Computed values

formula  system  functional  remark  result
SiH2Cl2 adsorbed on bare rutile GeO2(110)  coverage 0.93 per nm², intact  RPBE-D3//r2SCAN+rVV10  not checked against measurements; depends on the slab's thickness; at best metastable, as a reacted form is lower in r2SCAN+rVV10  ΔE_ads (negative means binding) -0.57 eV
Ni(CO)4 on Ni/Si-terminated NiSi(111) at an initial Ni adatom coverage of 7.8 × 10¹⁴ cm⁻²  cell cross-section 1.16 nm^2  RPBE//rev-vdW-DF2  the same calculation in rev-vdW-DF2 missed its lab check on clean surfaces; an adsorbed state may be short-lived; it may split as it lands  binding energy to the surface (negative if bound) -1.30 eV